First-principles data

Within RPBE//r2SCAN+rVV10, the etch step (*O)3SiF + Cl(g) → (*O)2SiClF + *O• (Cl• breaking the Si-O back bond, from the Si side) on amorphous SiO2 surface with an F coverage of 4.1 nm⁻² (initial Si site coordination: 1 F at 1.56 Å + 3 O at 1.61/1.62/1.63 Å, A_cell = 1.45 nm²) (remark: not checked against measurements; one patch of a glass that a learned potential made; one site of one small amorphous model; the surface is metastable, as it has a lower form; without the halogen atom's spin-orbit coupling) is found to have a ΔE_ads before reaction (negative if bound) of 0.26 eV, a ΔE_rxn (separated reactants → product) of 0.57 eV and a ΔE (separated reactants → product, best site) of -0.08 eV.